Compound	Symmetry	Case	Functional	Remark	Result
Al1 O4 V1	No. 82	O vacancy, in the growth that favours it most	r2SCAN with HSE06 band edges	further charges may be stable	ΔE_f(q = +2) with the Fermi energy at the VBM 0.94 eV; ΔE_f(q = +1) with the Fermi energy at the VBM 1.25 eV; ΔE_f(q = 0) with the Fermi energy at the VBM 4.06 eV; ΔE_f(q = -1) with the Fermi energy at the VBM 9.26 eV
TaxNb1−xN (x = 0.233)	No. 187	randomly substituted solid solution	DFT-r2SCAN	-	V/N 11 A^3/atom
antiperovskite Dy3InN(100) surface	-	top layer Dy2N, then DyIn	DFT-r2SCAN	-	work function φ 3.2 eV
Ac1 F1 S1	No. 129	Ce substituting for Ac, in the growth that favours it most	r2SCAN with HSE06 band edges	-	ΔE_f(q = +1) with the Fermi energy at the VBM -0.78 eV; ΔE_f(q = 0) with the Fermi energy at the VBM 0.13 eV; ΔE_f(q = -1) with the Fermi energy at the VBM 3.65 eV